Simulation summary

| compound | symmetry | system | theory | remark | result |
|---|---|---|---|---|---|
| single chlorine atom adsorbed on a suspended SnO monolayer | - | - | HSE06 hybrid DFT | the defect holds the carrier little better than the perfect sheet does; an unsure charge correction; such values missed their lab check | transition level above valence band (-1/-2) 4.44 eV; transition level below conduction band (-1/-2) -0.45 eV; transition level relative to the vacuum level (-1/-2) -1.66 eV |
| α-quartz silicon(IV) oxide | P3_221 | (Ge_Si–Al_Si) defect complex, net spin moment: 1 μB for charge 0, 0 μB for charge -1 | HISS | this method missed its lab check | transition level above valence band (0/-1) 1.96 eV; transition level below conduction band (0/-1) 7.01 eV |
| tungstenite (tungsten(IV) sulfide) | P6_3/mmc | point defect V_W, net spin moment: 0 μB for charge 0, 1 μB for charge -1 | r2SCAN meta-GGA | this method missed its lab check | transition level above valence band (0/-1) 0.10 eV; transition level below conduction band (0/-1) 0.98 eV |
| zinc-blende ZnS | F-43m | point defect V_Zn, net spin moment: 1 μB for charge +1, 0 μB for charge 0 | r2SCAN meta-GGA | the spin is unsure; one charge would lose its carrier to a band; this method missed its lab check | transition level above valence band (+1/0) -0.05 eV; transition level below conduction band (+1/0) 2.76 eV |
| zirconium(IV) silicate | I4_1/amd | point defect C_Si | DD-RSH-CAM | - | transition level above valence band (+1/0) 2.84 eV; transition level below conduction band (+1/0) 5.16 eV |
| monoclinic zirconium(IV) oxide | - | point defect Re_Zr | HSE06 hybrid DFT | spin-orbit coupling matters here, and is left out; less sure for a partly filled d or f shell; the host's gap may be too narrow | transition level above valence band (-1/-3) 4.86 eV; transition level below conduction band (-1/-3) 0.42 eV |
| rhombohedral perovskite lanthanum aluminium oxide | - | point defect Ga_La | r2SCAN with HSE06 band edges | r2SCAN misplaces the host's 4f levels; the host's gap may be too narrow | transition level above valence band (0/-2) 3.25 eV; transition level below conduction band (0/-2) 2.07 eV |
| alpha-trisilicon tetranitride | - | point defect Re_Si, Wyckoff position 6c, coordinated by 4 N at an average distance of 1.74 Å | r2SCAN with HSE06 band edges | spin-orbit coupling matters here, and is left out; less sure for a partly filled d or f shell; an unsure finite-size correction; the host's gap may be too narrow | transition level above valence band (-1/-4) 5.25 eV; transition level below conduction band (-1/-4) 0.88 eV |
| MgZnO2 | Pmc2_1 | point defect C_i, ordered alloy | r2SCAN with HSE06 band edges | a lower state may be missing; the host's gap may be too narrow | transition level above valence band (+1/0) 2.88 eV; transition level below conduction band (+1/0) 0.98 eV |
| Ga3AlP4 | P-43m | point defect Hf_Al, ordered alloy | HSE06 hybrid DFT | spin-orbit coupling matters here, and is left out; less sure for a partly filled d or f shell; this method missed its lab check | transition level above valence band (+1/0) 1.68 eV; transition level below conduction band (+1/0) 0.60 eV |
| 4H-SiC | P63mc | Mg on Si's site next to P on C's site, on the quasi-cubic site of C and the quasi-cubic site of Si, net spin 1 μB at charge 0 and 0 μB at charge -1 | HSE06 hybrid DFT | - | transition level above valence band (0/-1) 0.86 eV; transition level below conduction band (0/-1) 2.28 eV |
| rock-salt lead monoselenide | - | point defect Si_Pb | r2SCAN+rVV10 with HSE06 band edges | spin-orbit coupling matters here, and is left out; this method missed its lab check | transition level above valence band (+2/0) 0.43 eV; transition level below conduction band (+2/0) 0.29 eV |